DFT results

r2SCAN gives a single N-for-O substitution in a low-density model of amorphous InGaZnO₄ at 5.24 g/cm³ (charge +1, as N bonded to an O, with O bonded to Ga at 1.94 Å, Zn at 2.11 Å, and N bonded to Ga at 1.95 Å, In at 2.13 Å, Zn at 2.45 Å) (remark: a learned potential made the glass; the holes would rather be in the valence band) an O–N bond distance of 1.536 angstrom, a highest harmonic vibrational frequency of the defect atoms (host fixed) of 742 cm-1, a Bader charge q_Bader of that O of -0.89 e and a Bader charge q_Bader of that N of -0.84 e.